Computed values

## TaGeSi [Fdd2]
PET-MAD-S 1.6 (machine-learned potential) results
volume: 15.1 Å³ per atom

## TiNbAl6 [Cmmm], -0.5% uniaxial strain along [100]
PET-OMat-S (machine-learned potential) results
lowest optical phonon at the zone centre (negative if imaginary): 150.6 cm⁻¹

## Cd4S3Se [P3m1, no. 156], -0.5% (0001) biaxial strain
DFT-PBE results
strain normal to the (0001) plane: 0.432 %

## rhombohedral InSe, at 4.5 GPa
GW (G₀W₀@PBE) results
computed smallest direct gap: 1.236 eV
lab value: InSe (rhombohedral, R3m) at ambient pressure: smallest direct gap = 1.35 eV